DFT results

r2SCAN run on BaMg3Zn2 (P6/mmm), spin-orbit: if heavy finished: resistivity at 300 K of a square wire 8 nm wide in r2SCAN, with any correction for spin-orbit coupling = 21.2 μΩ cm
HSE06 run on Hg4CdSe5 (I-4m2) (remark: without spin-orbit coupling) finished: calculated band gap = 0.09 eV
r2SCAN+rVV10 run on CdMnGa4S8 (P-4) finished: volume = 21.9 Å³/atom
r2SCAN run on TlICl4 (I4/mcm) finished: density = 3.95 g/cm³, energy above competing phases = 24 meV/atom, cohesive energy = 2.05 eV/atom
HSE06+D3 run on Bi8Te3 (R-3m) finished: net moment = 0.00 μB/atom
r2SCAN run on Co7Ni6 (R-3m) finished: shear modulus = 68 GPa, Young's modulus = 182 GPa
r2SCAN run on C14 TiZn2 (P63/mmc) finished: width of the hyperbolic range of photon energy = 0.00 eV, chroma C* = 4, lightness L* = 78, redness a* = 0.00, yellowness b* = 4, least plasma energy over polarisations = 3.33 eV
r2SCAN run on Ni4Zn3Si (Im-3m) finished: volume = 11.3 Å³/atom